First-principles data

monoclinic AlScGe2O7 (C2) by GGA-PBEsol -> calculated lowest direct bandgap 4.053 eV
tetragonal Na2AlF5 (P4/mmm) by SCAN -> calculated lowest direct bandgap 6.767 eV
orthorhombic ordered Sn0.5Si0.5O2 (Cmmm) by HSE -> calculated lowest direct bandgap 4.105 eV
rhombohedral Nb2Fe3Sn2 (R3m), lattice fixed to that of Nb2Ru3Sn2 by HSE -> calculated lowest direct bandgap 1.231 eV